First-principles data

MACE-MPA-0 (machine-learned potential) run on orthorhombic Ba2CuAsBi (space group Cmc21, #36) finished: shear modulus (Hill average) = 16.03 GPa, Young's modulus (Hill average) = 40.90 GPa, Poisson's ratio (Hill average) = 0.276, longitudinal speed of sound in a polycrystal = 2.948 km/s, transverse speed of sound in a polycrystal = 1.640 km/s, elastic Debye temperature = 166.8 K
WC run on trigonal MnHgMg2Te4 (space group P3m1, #156) (remark: not the ground state) finished: energy of formation = -0.41 eV per atom
PET-OMat-S (machine-learned potential) run on VReFe4 (space group F-43m) (remark: without LO-TO splitting) finished: top optical phonon = 385 cm⁻¹
DFT (PBEsol) run on orthorhombic GaHg2PtGd4 (space group Pmmm, #47), -0.75% uniaxial strain parallel to [010] finished: volume = 23.4 Å³ per atom